| Crystal | System | Method | Remark | Zero-point correction to the activation barrier [eV] | Zero-point correction to the reaction energy (to the separated products) [eV] |
|---|---|---|---|---|---|
| amorphous SiO2 with 4.1 OH per nm² | reaction O-H* + O-POCl2* → (O)2POCl* + HCl (later ligand exchange; following O-H* + POCl3 → O-POCl2* + HCl; the grafted P is bonded to one O of the surface), 1.45 nm² cell | r2SCAN+rVV10 | one patch of a glass that a learned potential made | -0.06 | -0.13 |